Calculated properties

| formula | space group | case | method | result |
|---|---|---|---|---|
| CsLiTlVO4 | Cmc21 | - | r2SCAN+rVV10 | energy of formation -2.21 eV per atom |
| rhombohedral YAgTe2 | R-3m, #166 | - | r2SCAN+rVV10 | energy of formation -1.02 eV per atom |
| K3TlO2 | Imm2 | - | r²SCAN | net moment 0.00 μB per atom |
| tetragonal K3Be2F7 | P-421m, #113 | NSP calculation | r2SCAN+rVV10 | energy of formation -3.32 eV per atom |
| monoclinic CaNbO3(OH) | P21, #4 | - | r²SCAN | static permittivity 23.2 |
| rhombohedral Li2Cd2Zn | R-3m, #166 | - | r²SCAN | share of sunlight that a flat surface absorbs 29 %; plasmonic quality −ε1/ε2 at 250 nm 2.07; reflectance at 250 nm 73 %; transmittance of daylight through a film 10 nm thick 33 %; contrast of the reflectance between polarisations at 250 nm 3 points |
| YGeTe4 | Cmcm | - | r2SCAN+D4 | density 5.80 g/cm³; energy above competing phases 46 meV/atom; states at Fermi level 0.22 per eV per atom |
| trigonal KLa4Ti3NbO15 | P-3, #147 | (0001) facet | r²SCAN | ionization potential 5.46 eV |